DFT results

PW6B95-D3(BJ)//ωB97X-D3(BJ) run on prereaction complex for gas-phase formation of Ta(CH₃)Cl₂I₂ and CH₄ from Ta(CH₃)₂Cl₂I and HI by protonolysis, spin multiplicity 1 (remark: not checked against measurements) finished: enthalpy at 298 K relative to the separated reactants = -10.0 kJ/mol
PW6B95-D3(BJ)//ωB97X-D3(BJ) run on post-reaction adduct of the vapor-phase silylation Ti(CH₃CH(CH₃)O)4 + SiH₄ → Ti(CH₃CH(CH₃)O)3(SiH₃) + CH₃CH(CH₃)OH, spin multiplicity 1 (remark: not checked against measurements) finished: enthalpy at 298 K relative to the separated reactants = 99.0 kJ/mol
r²SCAN-D4//ωB97X-D3(BJ) run on an intermediate of the gas-phase ligand exchange TiCpCl3 + Al(CH3)3 → Ti(CH3)Cl3 + Al(CH3)2Cp, singlet, with both the old and the new bonds (remark: not checked against measurements) finished: enthalpy at 298 K relative to the separated reactants = 94.0 kJ/mol
ωB97M-V//ωB97X-D3(BJ) run on product complex for the gas-phase protonolysis reaction TaH₂(CH₃O)₃ + H₂ → TaH₃(CH₃O)₂ + CH₃OH, spin multiplicity 1 (remark: not checked against measurements) finished: enthalpy at 298 K relative to the separated reactants = 71.6 kJ/mol
r²SCAN-D4//ωB97X-D3(BJ) (ωB97X-V for some structures) run on an intermediate of the gas-phase ligand exchange MoHCl4 + BH3 → MoH2Cl3 + BH2Cl, doublet, with both the old and the new bonds, off the path (remark: not checked against measurements) finished: enthalpy at 298 K relative to the separated reactants = -93.3 kJ/mol
ωB97M-V//ωB97X-D3(BJ) run on reactant complex of the gas-phase reaction Ru(C2H5)Cp(CO)2 + Si(OH)3(Si(OH)3) → Ru(Si(OH)3)Cp(CO)2 + Si(OH)3(CH2CH3), singlet; second reactant: a molecular model of an oxygen vacancy, which is an Si-Si bond; surface modeled: silica (remark: not checked against measurements) finished: enthalpy at 298 K relative to the separated reactants = -26.8 kJ/mol
ωB97M-V//ωB97X-D3(BJ) run on the product complex of the gas-phase protolysis Rh(EtCp)(cod) + CH3OH → Rh(CH3O)(cod) + EtCpH, singlet; EtCpH: 1-ethylcyclopentadiene, cod: 1,5-cyclooctadiene (remark: not checked against measurements) finished: enthalpy at 298 K relative to the separated reactants = 87.4 kJ/mol
ωB97M-V//ωB97X-D3(BJ) run on intermediate of the gas-phase ligand exchange Sc(MeCp)3 + AlCl3 → Sc(MeCp)2Cl + Al(MeCp)Cl2, singlet state, old and new bonds both present (remark: not checked against measurements) finished: enthalpy at 298 K relative to the separated reactants = -163.1 kJ/mol
ωB97M-V//ωB97X-D3(BJ) run on intermediate of the gas-phase silylation Hf(N(CH3)2)4 + SiHCl3 → Hf(N(CH3)2)3(SiCl3) + HN(CH3)2, singlet, whose only reacting bonds are the old Hf-N and the new H-N, off the path (remark: not checked against measurements) finished: enthalpy at 298 K relative to the separated reactants = -45.5 kJ/mol
PBE0-D3(BJ)//ωB97X-D3(BJ) run on product complex of the gas-phase silylation Sc(Me-amd)Cp2 + SiH4 → Sc(Me-amd)(SiH3)Cp + CpH, singlet; Me-amd: N,N'-dimethylacetamidinate (remark: not checked against measurements) finished: enthalpy at 298 K relative to the separated reactants = 136.1 kJ/mol
ωB97M-V//ωB97X-D3(BJ) run on prereaction complex for gas-phase formation of Mo(OOH)Cl₃ and HCl from MoCl₄ and H₂O₂ by protonolysis, 2S+1 = 3 (remark: not checked against measurements) finished: enthalpy at 298 K relative to the separated reactants = -61.1 kJ/mol
PBE0-D3(BJ)//ωB97X-D3(BJ) run on the reactant complex of the gas-phase ligand exchange SiH3N(CH3)2 + Ga(CH3)3 → SiH2(CH3)(N(CH3)2) + GaH(CH3)2, singlet (remark: not checked against measurements) finished: enthalpy at 298 K relative to the separated reactants = -64.0 kJ/mol